Simulation summary

Q: What does r2SCAN give for ScNi$_{2}$B$_{2}$C (100) (I4/mmm) (d$_{slab}$ = 8.4 Å)?
A: The DOS within ~0.2 eV of E$_{F}$ is 0.561 states/eV per atom.

Task: estimate the SCAN result for CaPt$_{4}$Si$_{2}$ (P4$_{2}$/mnm).
Answer: DOS within ~0.4 eV of E$_{F}$ 0.402 states/eV per atom

Q: What does vdW-DF-cx give for ordered Al$_{2}$Se$_{2.5}$S$_{0.5}$ (Cm) (remark: doubtful: it includes the strain energy of another functional's geometry)?
A: The enthalpy of mixing ΔH$_{mix}$ from the Imm2 end members Al$_{2}$S$_{3}$ and Al$_{2}$Se$_{3}$ is 3.299 meV per atom.

Q: What does HSE06 give for the (001) surface of YIrGa (Pnma) (3.8 Å film) (remark: doubtful)?
A: The DOS within ~0.2 eV of E$_{F}$ is 0.398 states/eV per atom.

Q: What does HSE06 give for the (001) surface of RuCuO4 (P21/c) (10.3 Å film)?
A: The calculated energy band gap is 0.00 eV.

Task: estimate the mTASK result for a neutral As vacancy (site 8 of 8) in GaAl3As4 (R3m) (48-atom cell).
Answer: M$_{tot}$ per cell 1 μB and largest on-site spin moment 0.169 μB

Q: What does HSE06 give for a neutral Ga vacancy (site 3 of 4) in Ga7As2Sb5 (I-4m2) (28-atom cell)?
A: The calculated maximum bandgap in the neighbourhood of the Fermi energy is 0.367 eV and the calculated gap between the highest occupied and lowest unoccupied levels is 0.000 eV.

Task: estimate the HSE06 result for a Ga-for-Ti substitution in Ti$_{4}$Co$_{7}$Ge$_{6}$ (Im-3m) (1 out of 8).
Answer: DOS within ~0.4 eV of E$_{F}$ 0.553 states/eV per atom

Task: estimate the r2SCAN+D3(BJ) result for a sheet of Hf3ZrS2Se6 (Pm) (1 layer).
Answer: ΔE$_{f}$ -1.56 eV atom⁻¹

Task: estimate the r2SCAN+rVV10 result for an In-for-Ga substitution (site 1 of 2) in ordered Ga$_{0.75}$Al$_{0.25}$P (C222$_{1}$) (1 out of 12) (remark: doubtful: it includes the strain energy of another functional's geometry).
Answer: substitution energy E$_{sub}$ 0.45 eV

Q: What does HSE06 give for a Pb-for-In substitution (site 3 of 4) in In$_{4}$Al$_{3}$P$_{3}$As$_{4}$ (Cm) (1 out of 12) (remark: doubtful)?
A: The M$_{tot}$ per cell is 0.500 μB and the largest on-site spin moment is 0.074 μB.

Task: estimate the HSE06 result for clinopyroxene CoGeO$_{3}$ (001) (d$_{slab}$ = 9.9 Å).
Answer: calculated energy band gap 3.18 eV